Simulation summary

Calculations on monoclinic Al₈Mo₂Si (space group C2/m, no. 12) with DFT-r2SCAN yield a 400–700 nm absorption cross section per volume of a sphere in water in the small-particle limit of 7.7 μm²/μm³ and a 700–1350 nm absorption cross section per volume of a sphere in water in the small-particle limit of 4.1 μm²/μm³.
Calculations on TbPtGe2 (space group Immm) with DFT-r2SCAN yield a 400–700 nm absorption cross section per volume of a sphere in water in the small-particle limit of 12 μm²/μm³ and a 700–1350 nm absorption cross section per volume of a sphere in water in the small-particle limit of 6.0 μm²/μm³.
Calculations on orthorhombic Ru₅MgSc₆ (space group Immm, no. 71) with DFT-r2SCAN yield a 400–700 nm absorption cross section per volume of a sphere in water in the small-particle limit of 15 μm²/μm³ and a 700–1350 nm absorption cross section per volume of a sphere in water in the small-particle limit of 6.8 μm²/μm³.
With DFT-r2SCAN, we obtain for tetragonal Ga₃IrCa (space group I4mm, no. 107) a 400–700 nm absorption cross section per volume of a sphere in water in the small-particle limit of 24 μm²/μm³ and a 700–1350 nm absorption cross section per volume of a sphere in water in the small-particle limit of 3.8 μm²/μm³.
With DFT-r2SCAN, we obtain for Zr3AlC2 MAX phase (space group P63/mmc) a 400–700 nm absorption cross section per volume of a sphere in water in the small-particle limit of 14 μm²/μm³ and a 700–1350 nm absorption cross section per volume of a sphere in water in the small-particle limit of 6.9 μm²/μm³.
Calculations on Gd2Ag (space group I4/mmm) with DFT-r2SCAN yield a 400–700 nm absorption cross section per volume of a sphere in water in the small-particle limit of 20 μm²/μm³ and a 700–1350 nm absorption cross section per volume of a sphere in water in the small-particle limit of 7.0 μm²/μm³.
With DFT-r2SCAN, we obtain for monoclinic Au₂Ag₅Pd (space group Cm, no. 8) a 400–700 nm absorption cross section per volume of a sphere in water in the small-particle limit of 31 μm²/μm³ and a 700–1350 nm absorption cross section per volume of a sphere in water in the small-particle limit of 2.7 μm²/μm³.
With DFT-r2SCAN, we obtain for orthorhombic Zn₃AgLa₂ (space group Fmmm, no. 69) a 400–700 nm absorption cross section per volume of a sphere in water in the small-particle limit of 29 μm²/μm³ and a 700–1350 nm absorption cross section per volume of a sphere in water in the small-particle limit of 4.5 μm²/μm³.